Calculated properties

Task: estimate the PBEsol on HSE06 bands + SOC result for CdAlSbSe in R3m.
Answer: orientation-averaged electron mobility at room temperature 1117 cm² V⁻¹ s⁻¹, 300 K electron mobility parallel to the basal plane 1016 cm² V⁻¹ s⁻¹, electron mobility (∥ c, 300 K) 1317 cm² V⁻¹ s⁻¹, average in-plane electron mobility at room temperature (strain plane) 1016 cm² V⁻¹ s⁻¹, electron mobility μ⊥ (perpendicular to the strained plane, T = 300 K) 1317 cm² V⁻¹ s⁻¹ and hole mobility μh at room temperature (averaged over directions) 271.0 cm² V⁻¹ s⁻¹

Q: What does r2SCAN give for Pt3V5 in P-4m2, tetragonal (remark: without LO-TO splitting)?
A: The highest phonon wavenumber at q = 0 (without LO–TO splitting) is 295 cm⁻¹.

Task: estimate the HSE06 result for MoNbRuCu in P2/m.
Answer: mean atomic volume 14.5 Å³/atom

Q: What does PBEsol give for TlCs2Cl3 in Immm, orthorhombic?
A: The mean atomic volume is 37.6 Å³/atom.

Q: What does PBEsol give for Pt2Hf2Sr in I4/mmm, tetragonal?
A: The bulk modulus is 111 GPa.

Q: What does PBEsol give for CuY2Ca in P4/mmm, tetragonal (remark: without LO-TO splitting)?
A: The highest phonon wavenumber at q = 0 (without LO–TO splitting) is 145 cm⁻¹.

Q: What does OFR2 give for Pt2Mo in Immm, orthorhombic (+1.6% biaxial strain in the (100) plane)?
A: The mean density of states in a window of roughly ±0.2 eV centred on EF is 0.636 states/eV per atom, the average Fermi velocity is 5.111 10⁵ m/s, the E_strained − E_unstrained is 12.98 meV/atom and the average in-plane normal stress (+ tensile, − compressive) is 8.702 GPa.

Q: What does optB88-vdW give for GeBi2Te4 in R3m, rhombohedral (remark: doubtful)?
A: The me* is 0.79 m_e.

Task: estimate the HSE12 result for Cu4P in I4/m, tetragonal (on the lattice of Cu4As).
Answer: computed band gap Eg 0.00 eV

Q: What does HSE06 give for Ca5B3O9F in Cm, monoclinic (+1.5% uniaxial strain along [010])?
A: The computed lowest direct band-gap energy E_dir is 6.036 eV.

Q: What does HSE06 give for AlTaO4 in C2/m?
A: The computed band gap Eg is 5.81 eV.

Task: estimate the HSE06 result for Pd4NbTa in C2/m, monoclinic.
Answer: computed band gap Eg 0.00 eV

Q: What does HSE06 give for K6O2Te in P-31m, trigonal?
A: The frequency of the lowest Γ-point optical mode (negative values denote imaginary frequencies) is 25.02 cm⁻¹.

Q: What does vdW-DF-C09 give for AuAgIr2Lu4C2 in I4/mmm, tetragonal (+1.12% shear strain between [100] and [001])?
A: The mean density of states in a window of roughly ±0.2 eV centred on EF is 0.275 states/eV per atom.

Q: What does r2SCAN give for Rb2TlSbO4 in Imm2?
A: The frequency of the lowest Γ-point optical mode (negative values denote imaginary frequencies) is -48.57 cm⁻¹, the average high-frequency dielectric constant is 3.346 and the n_avg (long-wavelength limit, mean over directions) is 1.829.

Task: estimate the rSCAN result for Cd2Pd2MgBa in P-3m1, trigonal (remark: doubtful: it includes the strain energy of another functional's geometry).
Answer: ΔEf -0.47 eV per atom

Task: estimate the PBEsol result for NbV3Ni8 in Immm (remark: without LO-TO splitting).
Answer: highest phonon wavenumber at q = 0 (without LO–TO splitting) 288 cm⁻¹

Q: What does SevenNet-l3i5 (machine-learned potential) give for Ba2PtGa in R3m?
A: The ΔEf is -0.78 eV per atom.

Q: What does HSE06+D3(BJ) give for Hf3S3SeTe2 in P31m, trigonal?
A: The computed lowest direct band-gap energy E_dir is 1.583 eV, the arithmetic mean of the Voigt and Reuss shear moduli is 30.50 GPa, the isotropic Young's modulus in the Voigt–Reuss–Hill (VRH) scheme is 73.59 GPa, the elastic stiffness c11 is 132.0 GPa, the elastic stiffness c12 is 26.04 GPa and the elastic stiffness c13 is 11.37 GPa.

Task: estimate the MACE-MPA-0+D3(BJ) (machine-learned potential) result for Y2ScGaN4 in Pmmm.
Answer: ΔEf -1.35 eV per atom

Task: estimate the v2-sregTM result for BeAg2GeTe4 in I-42m.
Answer: mean density of states in a window of roughly ±0.2 eV centred on EF 0.179 states/eV per atom

Task: estimate the LDA result for AlPt5Hf in P4/mmm, tetragonal.
Answer: mean density of states in a window of roughly ±0.2 eV centred on EF 0.335 states/eV per atom

Task: estimate the HISS result for VSb4 in C2/c, monoclinic (remark: doubtful: it relaxed to a cell whose proportions differ from the given one's by over 8%).
Answer: net spin moment 0.60 μ_B/atom

Task: estimate the r2SCAN result for Cu4SnPbTe6 in Cm.
Answer: mean density of states in a window of roughly ±0.4 eV centred on EF 0.351 states/eV per atom

Q: What does r2SCAN give for BeCaBaSb2 in Cmc21, orthorhombic?
A: The frequency of the lowest Γ-point optical mode (negative values denote imaginary frequencies) is 54.24 cm⁻¹.

Q: What does WC give for GeSn in Pmma?
A: The mean atomic volume is 29.3 Å³/atom.

Task: estimate the r2SCAN result for Cd4Se3Te in Pmmm.
Answer: mean density of states in a window of roughly ±0.2 eV centred on EF 0.175 states/eV per atom

Q: What does PBEsol give for KNa5H4F2 in Cmmm?
A: The mean atomic volume is 14.7 Å³/atom.

Q: What does HSE06 give for CaIrO3-type MgGeO3?
A: The volumetric mass density is 5.309 g cm⁻³, the mean nearest-neighbor separation is 1.924 Å, the length of lattice vector a is 2.805 Å, the cell length b is 9.337 Å, the unit-cell edge length c is 6.923 Å and the ⟨dNN⟩ (Ge site, 6-fold coordination) is 1.900 Å.
When MgGeO3 (ilmenite, R-3) is measured, the density is 4.97 g/cm³.

Task: estimate the r2SCAN result for Zn2Pt2IrNiTa2 in C222, orthorhombic.
Answer: volumetric mass density 16.09 g cm⁻³, mean nearest-neighbor separation 2.698 Å, length of lattice vector a 5.625 Å, cell length b 7.388 Å, unit-cell edge length c 5.630 Å and average distance d_avg from Ir to the 12 nearest atoms 2.755 Å

Q: What does SevenNet-0 (machine-learned potential) give for Pt2Nb3Ta3 in R32, rhombohedral?
A: The mean atomic volume is 17.6 Å³/atom.

Task: estimate the PBEsol+DMFT result for TiAuAg2 in I4/mmm (on the lattice of ScAuAg2).
Answer: maximum dynamically screened moment of a d shell in the paramagnetic state 0.918 μB, max. instantaneous d moment 1.846 μB and ratio of the quasiparticle effective mass to the band mass 1.809